Calculated properties

Compound	Case	Functional	Remark	Oxygen-17 quadrupolar coupling C_Q [MHz]	Quadrupole asymmetry parameter η
amorphous InGaZnO4 (cooled at 270 K/ps)	O atom (bonded to 1 In, 2 Ga and 1 Zn; 3.88 Å from the defect) at interstitial H (charge -1; as a hydroxyl; nearest metals Zn at 2.4 Å, Ga at 2.4 Å, Ga at 2.8 Å, Ga at 3.4 Å and Ga at 3.6 Å)	r²SCAN	such values missed their lab check; a learned potential made the glass; metals trap two of the electrons, and in HSE06 such forms are almost never as stable as charge +1; includes a lasting rearrangement of the glass	-2.82	0.32